First-principles data

1. MgGeP2 in I-42d: PBEsol on HSE06 bands+SOC (remark: doubtful) μe,∥c (300 K) 326.7 cm²/Vs